Calculated properties

| formula | space group | functional | result |
|---|---|---|---|
| hexagonal B$_2$Ru$_3$Tb | P6/mmm | DFT (r2SCAN) | reflectance at a wavelength of 450 nm 44 %; reflectance at a wavelength of 550 nm 43 %; reflectance at a wavelength of 633 nm 59 %; reflectance at a wavelength of 650 nm 62 % |
| rhombohedral AgBr$_6$Mn$_2$Na | R3 | r2SCAN+U+rVV10 | effective density of states in the valence band at room temperature 1.2e+20 cm⁻³; E(VB) − E(VB−1) in the spin channel of the valence-band maximum 0.00 eV; splitting between the highest spin-up and highest spin-down valence states 0.04 eV |
| monoclinic At$_6$SbY | C2 | r2SCAN+rVV10 | Bader partial charge averaged over Y sites 1.89 e; Bader partial charge averaged over Sb sites 0.83 e; Bader partial charge averaged over At sites -0.45 e |
| monoclinic Na$_3$Pu$_2$Se$_6$Th | C2/m | r2SCAN+rVV10 | computed band gap of the insulating spin channel 2.91 eV |
| Rb3V3O8 | P-3m1 | r2SCAN+U shifted to the HSE06 gap | n$_{⊥c}$ (λ = 589 nm) 2.02; real part of the refractive index for E ∥ c at 589 nm 1.99 |
| hexagonal CoN$_3$Sr$_3$ | P6$_3$/m | DFT (r2SCAN) | magnetization M 0.0 Bohr magnetons per atom |
| orthorhombic PdRh$_2$Te$_2$ | Ibam | DFT (r2SCAN) | worst-axis ρ$_{0λ}$ 38.0 ×10⁻¹⁶ Ω m² |
| orthorhombic GaNiPd$_2$ | Fmmm | DFT (r2SCAN) | shear modulus G 56.1 GPa; E 152 GPa; lateral contraction ratio ν 0.36; mass density 10.5 g/cm3; bulk modulus of elasticity 176 GPa; universal elastic anisotropy (A$_U$) 0.61 |
| orthorhombic CoKNp$_2$S$_4$ | Cmcm | DFT (r2SCAN) | average electron effective mass 1.00 m₀ |
| tetragonal Ga$_2$MgRuSr | P4/mmm | DFT (r2SCAN) | formation energy per atom -0.4 eV per atom |
| C12H12GdNaO12 | C2221 | r2SCAN+rVV10 | onset of opposite-spin states below the top of the valence band 0.00 eV; energy of the other spin channel's band edge above the conduction band minimum 0.00 eV |
| Li2TlScCl6 | R-3 | r2SCAN+rVV10 | hull distance 26 meV/atom; cohesive energy 3.86 eV per atom; mass density 3.04 g/cm3; E$_{form}$ (SOC) -2.072 eV per atom |